Compound, Space group, System, Functional, Result, measured
AuPt, P-6m2, "Hg atom occupying an Au lattice site (Hg(Au)), site fraction 1/18", DFT-PBEsol, cell parameter a 2.783 angstrom; c 4.786 angstrom; average distance from the impurity site to the 12 nearest atoms 2.842 angstrom; change in cell volume per atom 0.303 %, -
alpha-SnO, -, -, PBE+D3(BJ), cell parameter a 3.837 angstrom; c 4.757 angstrom; density 6.388 g/cc; average distance from each atom to its closest neighbor 2.242 angstrom; average layer-to-layer distance 4.757 angstrom, "a = 3.8, c = 4.84 Å (tetragonal), density 6.45 g/cm³ (tetragonal, 298 K)"